Within RPBE, diffusion of the pair of substitutional W and a vacancy on Si sites along the (113) twin boundary in C54 TiSi2 (a shortest, c longest) (remark: not checked against measurements) is found to have a segregation energy referenced to the identical defect in bulk TiSi₂ (negative values favor segregation) of -2.79 eV.